[PBEsol ΔSCF on r2SCAN+rVV10 geometries] clean Ru(0001), O atom (bonded to C, and to Ru of the surface; one of 2 alike) of intact adsorbed CO2, adsorbate coverage of 0.99 per nm²: oxygen 1s electron binding energy below the Fermi level after calibration against a single experimental peak = 530.44 eV